Simulation summary

At the GFN1-xTB (tight binding) level, GeSi3 in Pmn21 (+1.5% biaxial strain parallel to (001)) shows a volume per atom of 22.9 Å^3/atom.